Formula; Space group; Case; Theory; Remark; Result
the gas-phase dissociative ionization e⁻ + IrH(PF3)4 → IrH(PF3)3 + PF3⁺ + 2 e⁻; -; -; r2SCAN-D4//ωB97X-D3(BJ); not checked against measurements; reaction threshold energy from thermochemistry at 0 K 12.97 eV
ZrO2 in the polar orthorhombic Pca2_1 structure with La replacing 3.12% and Ga replacing 3.12% of the cations, charge-balanced by vacancies on 1.56% of the O sites; -; zero stress, one Zr30LaGaO63 SQS supercell, coherent switching, oxygen moving across the cation planes, Pbcm pathway; PBEsol; "the same calculation in r2SCAN+rVV10 missed its lab check; real films switch at far lower fields"; "forward-switching intrinsic Ec, from the steepest gradient of the energy–polarization path 14.0 MV/cm; backward intrinsic coercive field (maximum-slope estimate from the switching path) 13.8 MV/cm"
Ru(0001) with one hcp-bound O atom per four top-layer Ru atoms (2×2 periodicity); -; C atom (bonded to O and 3 C) of intact adsorbed tBuOH, adsorbed at a surface density of 0.99 × 10¹⁴ per cm²; PBEsol ΔSCF on r2SCAN+rVV10 geometries; "not checked against measurements; the hole is probably overscreened in this small cell"; core-level C 1s binding-energy shift (relative to C bonded to O and 3 C in gaseous tBuOH, after adding the adsorbate-free surface's work function) -0.39 eV
bare RuAl(110); -; "surface Al atom (bonded to 6 Ru and 3 Al, and to Cl of the adsorbate; level with the adsorbate-free surface's top heavy atom) beside reacted ClF3 (split into Cl (on Al and Ru), F (on Al and Ru) and 2 × F (on Al)), coverage 1.00 per nm²"; r2SCAN+rVV10; other products may be lower; "distance from Al to its nearest bonded Ru neighbour 2.52 angstrom; Al-Ru bond length (max) 2.72 angstrom; min. Al-Al bond distance 2.83 angstrom; d_max(Al–Al) 3.00 angstrom; surface–adsorbate Al–Cl bond length 2.33 angstrom"
the gas-phase reaction BCl2(NiPr2) → BCl2(NHiPr) + propene; -; -; ωB97M-V//PBE0-D3(BJ); not checked against measurements; "reaction enthalpy at 298 K 56.3 kJ/mol; Gibbs energy change on reaction at 298 K and 1 bar -3 kJ/mol; Gibbs energy change on reaction at 500 K and 1 bar -43 kJ/mol; Gibbs energy change on reaction at 700 K and 1 bar -83 kJ/mol"
perovskite-phase LaAlO3; -; (110)-oriented film under 0% biaxial strain, space group C2/c, pseudocubic setting with a ≤ b; PBEsol; "the same calculation in PBEsol on the r2SCAN+rVV10 structure missed its lab check; its symmetry isn't settled"; "a-axis high-frequency permittivity ε∞ 4.76; b-axis optical permittivity 4.76; high-frequency relative permittivity parallel to the c axis 4.78"
Ni12Y2P7; P-6; relaxed using the r2SCAN functional; r2SCAN + Boltzmann transport with a constant mean free path; "this method missed its lab check; so anisotropic that a polycrystal's value can lie far from the mean"; "apparent carrier concentration from the magnitude of the mean Hall coefficient at 295 K 1.66 ×10²² cm⁻³; μH(295 K) per nm of mean free path 1.35 cm2/V·s"
CaF2-type CoSi2; -; relaxed using the r2SCAN functional; HSE06; -; average Fermi velocity 9.97 ×10⁵ m/s
h-BN; -; O-for-N substitution, at the measured lattice, charge 0, spin 1/2, about Cs symmetry, nucleus: N with 3 B at 1.42 to 1.47 Å, 1.47 Å from the atom with the most spin, mean of 2 alike; HSE06; -; "¹⁴N Fermi contact hyperfine constant 10.6 MHz; ¹⁴N anisotropic hyperfine constant b (A∥ = a + 2b) 1.04 MHz; e²Qq/h (¹⁴N) -0.62 MHz; asymmetry parameter η 0.69; integrated spin magnetization in the atom's Voronoi volume 0.025 electrons; atomic s spin population ρs (PAW sphere) 0.003 electrons"
reduced-density amorphous InGaZnO4 (ρ = 5.24 g cm⁻³); -; "O atom (bonded to 1 Ga and 2 Zn; 3.02 Å from the defect) at an O vacancy (charge +2; the missing O was bonded to 2 Ga and 1 Zn; nearest metals Ga at 2.3 Å, Ga at 2.8 Å, Zn at 3.4 Å and In at 4.0 Å)"; HSE06 on r2SCAN geometries; "such values missed their lab check; a learned potential made the glass"; ¹⁷O C_Q 4.85 MHz
carbon-doped oxide (SiCOH) with two CH3 for every three Si (amorphous Si27C18O45H54 model); -; one HCl molecule; r2SCAN on r2SCAN+rVV10 geometries; "not checked against measurements; the glass is a bond-switching model; in some cells one of the path's saddles is unconfirmed, so the barrier may be too low, or a lower path may be missing, or the top is approximate, as no saddle converged, or what the saddle joins is unconfirmed"; "permeation energy barrier ΔE_perm (top of the easiest pathway through the glass, with the free gas as zero), median value for 5 cells 0.27 eV; activation energy for diffusion, from the most stable site to the top of the easiest path through the glass (median of 5 cells) 0.51 eV"
In11Sr3; Immm; crystal structure from r²SCAN, cell edges a, b, c in order of increasing length; r2SCAN; -; "product of bulk resistivity and electron mean free path for current along a, with constant mean free path 19.0 ×10⁻¹⁶ Ω m²; ρ₀λ product along b (constant mean free path approximation) 24.8 ×10⁻¹⁶ Ω m²; ρ₀λ product along c (constant mean free path approximation) 20.5 ×10⁻¹⁶ Ω m²; ρ0λ from the directionally averaged conductivity in the constant-mean-free-path approximation 21.2 ×10⁻¹⁶ Ω m²"
C54 TiSi2(001) with one adsorbed S atom per cell; -; 157 Å² surface cell, with a the shortest axis and c the longest; PBEsol + Boltzmann transport; "the same calculation in r2SCAN missed its lab check on pure metals; the bare face reconstructs in this cell"; "diffusivity of surface scattering, 1 - p (0 if perfectly specular) 0.534; resistivity increase due to surface scattering times film thickness, per surface, for thick films, averaged over the direction of current flow 8.80 μΩ cm nm; resistivity increase due to surface scattering times film thickness, per surface, for thick films carrying current along [100] 9.24 μΩ cm nm; resistivity increase due to surface scattering times film thickness, per surface, for thick films carrying current along [010] 8.37 μΩ cm nm; σd (diffuse scattering, per defect) 45.2 Å²; excess ρ·t over the clean surface for a normalized defect density of 1 nm⁻² 7.46 μΩ cm nm"
amorphous In-Ga-Zn-O (In:Ga:Zn = 10:1:1); -; "In atom (bonded to 5 O; 3.81 Å from the defect) at an O vacancy holding one H (charge +1; as H on metal; the missing O was bonded to 3 In; nearest metals In at 2.1 Å, In at 2.2 Å, In at 2.3 Å, In at 3.5 Å and In at 3.8 Å)"; r2SCAN; "such values missed their lab check, which had only other elements; a learned potential made the glass"; "¹¹⁵In nuclear quadrupole coupling constant (C_Q) 209 MHz; electric field gradient asymmetry parameter 0.85"
MgO; -; N-for-O substitution, charge-state-specific ground-state geometry; DD-r2SCAN; not checked against measurements; one third of the trace of the isotropic elastic dipole tensor, Tr(P)/3, in the -1 charge state with the Fermi energy at the valence-band edge (positive if the defect expands the lattice) 5.6 eV
oxygen vacancy near the HfO2/Si(001) interface; -; lower Si(001) face, interface 2 with a-HfO2, site 6.6 Å into the HfO2, bonded to 3 Hf; HSE06; one site in one model; "total spin magnetisation in charge state +2 0.00 μ_B; shortest Hf-Hf distance across the vacancy in charge state +2 3.37 angstrom"
aqueous conversion of [FeF(OH)(H2O)4] (octahedral, quintet) to [FeF(OH)(H2O)2] (tetrahedral, quintet); -; balanced with H2O(l); LC-ωPBE-D3(BJ)/SMD//B3LYP-D4 with no outer waters; not checked against measurements; standard free energy change ΔG° at 25 °C -12.6 kJ/mol
atomic H adsorbed on hydroxylated bixbyite Y2O3(111), with 3.1 bridging OH per nm²; -; adsorbate surface density 0.52 × 10¹⁸ m⁻²; rev-vdW-DF2//r2SCAN+rVV10; not checked against measurements; "E_ads (negative for stable adsorption) -1.58 eV; adsorption energy relative to ½ H2 0.85 eV"
4H-SiC; P63mc; interstitial C next to interstitial H, 4H polytype, charge 0, spin 1/2, about Cs symmetry, nucleus: C with 4 Si at 1.85 to 1.91 Å, 2.75 Å from the atom with the most spin, mean of 2 alike; r2SCAN on HSE06 geometries; in a test radical the isotropic part was over 25% off the all-electron value; "¹³C isotropic hyperfine parameter a_iso 31.2 MHz; dipolar ¹³C hyperfine coupling constant T (A∥ = a_iso + 2T) 3.04 MHz"
HF adsorbed on low-cristobalite SiO2(101) with a surface NH2 density of 4.9 nm⁻²; -; not dissociated, surface concentration 0.61E14 cm-2; CCSD(T)-corrected RPA+rSE//r2SCAN+rVV10; "not checked against measurements; the surface is metastable, as it has a lower form"; E_ads (negative for stable adsorption) -0.59 eV
extra O atom at an interstitial site near the amorphous HfO2/amorphous InGaZn4O7 interface; -; 2.8 Å into the amorphous InGaZn4O7 from interface 1, bonded to 1 In + 1 O + 1 Zn at charge +1, bonded to 1 Ga + 3 Zn at charge -2; HISS; "one site in one model; the glass itself may hold the carrier; its depth differs with its charge; the same calculation in HSE06 missed its lab check"; (0/-2) charge transition level above the a-InGaZn4O7 VBM 2.53 eV
near-interface O vacancy with N incorporated in an amorphous Al2O3/bixbyite In2O3(001) stack; -; at a depth of 1.9 Å in amorphous Al2O3 from interface 1; HISS; "one site in one model; not checked against measurements"; nitrogen binding energy (positive when bound, relative to the free atom) for a charge-conserving reaction at q = 0 5.91 eV
amorphous-phase Ga2O3; -; "Ga atom (bonded to 5 O; 3.30 Å from the defect) at interstitial H (charge -1; as a hydroxyl; nearest metals Ga at 2.5 Å, Ga at 2.5 Å, Ga at 2.8 Å, Ga at 3.0 Å and Ga at 3.0 Å)"; HSE06 on r2SCAN geometries; "such values missed their lab check; a learned potential made the glass; metals trap two of the electrons, and in HSE06 such forms are almost never as stable as charge +1; includes a lasting rearrangement of the glass"; nuclear quadrupole coupling constant C_Q of ⁷¹Ga -7.2 MHz
hydroxylated monoclinic ZrO2(-111), with 4.5 bridging OH per nm²; -; reaction O-H* + MoOCl4 → O-MoOCl3* + HCl, 1.33 nm² cell; optB88-vdW//r2SCAN+rVV10; not checked against measurements; reaction energy between isolated reactants and isolated products -2.10 eV